We ran r2SCAN ΔSCF on r2SCAN+rVV10 geometries on a surface N atom (bonded to H and 2 Si; 0.3 Å below the adsorbate-free surface's top heavy atom) beside reacted hexafluoroacetylacetone (enol) (split into C5HF6O2 (on N and Si) and H (on N)) on bare β-Si3N4(0001) (coverage 0.67 per nm²) (remark: its lab check passed, but had no case like this; the surface is metastable, as it has a lower form; other products may be lower) and found that its EB(N 1s) (adsorbate-free surface E_vac = 0, calibrated to one experimental line) is 403.21 eV, its ΔEB(N 1s) relative to the substrate line is 0.57 eV, its N 1s CLS in the initial-state approximation, relative to the substrate peak is -0.05 eV and its N 1s final-state shift vs. the substrate line is 0.62 eV.
When an N atom (bonded to C and Mo; one of 2 alike) of intact adsorbed Mo(NtBu)2(NMe2)2 on (1̄11)-oriented monoclinic HfO₂ after surface hydroxylation (2.3 × 10¹⁴ terminal and 2.3 × 10¹⁴ bridging OH groups/cm²) (areal coverage of 0.57 per square nanometer) is calculated with HSE06 ΔSCF on r2SCAN+rVV10 geometries (remark: its lab check passed, but had no case like this), the EB(N 1s) (adsorbate-free surface E_vac = 0, calibrated to one experimental line) is 402.19 eV.
We ran HSE06 ΔSCF on r2SCAN+rVV10 geometries on a surface N atom (bonded to 3 Ga, and to Mg of the adsorbate; 0.1 Å above the adsorbate-free surface's top heavy atom) beside intact adsorbed MgCp2 on bare GaN(10-10) (coverage 1.01 per nm²) (remark: its lab check passed, but had no case like this; partly dissociated, with a bond stretched by over 18%) and found that its EB(N 1s) (adsorbate-free surface E_vac = 0, calibrated to one experimental line) is 401.63 eV and its ΔEB(N 1s) relative to the substrate line is -0.16 eV.
When an N atom (in C4H13MoN2O; bonded to 2 C and Mo; one of 2 alike) of the adsorbed product of the step O-Mo(NMe2)3* + H2O → O-Mo(NMe2)2(OH)* + HNMe2 (earlier: Mo(NMe2)4 binds at O-H and loses NMe2 as HNMe2) on SiO₂(101) (α-cristobalite, single SiOH: 4.9 nm⁻²) (areal coverage of 0.61 per square nanometer) is calculated with PBEsol ΔSCF on r2SCAN+rVV10 geometries (remark: its lab check passed, but had no case like this; not fully relaxed in its magnetic state; the product may have lower forms), the EB(N 1s) (adsorbate-free surface E_vac = 0, calibrated to one experimental line) is 404.01 eV.